Task: estimate the PBE0-D3(BJ)/SMD//B3LYP-D4 result for the aqueous InCl2(H2O)-PH2 + HCl reaction (In–P cleavage, InP cluster model) (3 additional explicit water molecules, 1 M preassociated etchant, incoming ligand binds to the metal first) (remark: this method missed its lab check; the change with temperature is unreliable; the metal has fewer neighbors than in many solids, so may react far more easily than its film; the metal may hold too few waters; ωB97M-V's barriers on metals are below measured ones).
Answer: common logarithm of the transition-state theory (TST) rate per bond per second with 1 molar pre-associated etchant at 80 °C 6.6

Task: estimate the r2SCAN ΔSCF result for an In atom (with a share of the trapped electrons; neighbours O at 2.08, 2.26, 2.30 and 2.30 Å; nearest metal Zn at 2.89 Å; 1.92 Å from the defect) at an O vacancy (charge 0; the missing O was bonded to 2 In and 1 Zn; nearest metals In at 1.7 Å, Zn at 1.8 Å, In at 1.9 Å, In at 3.3 Å and Zn at 3.3 Å) in a-InGaZnO (In:Ga:Zn = 3:1:1) (remark: not checked against measurements; a learned potential made the glass; it may ionize in a larger cell; includes a lasting rearrangement of the glass).
Answer: In 3d core-level binding energy shift relative to the In average in the defect-free film -0.79 eV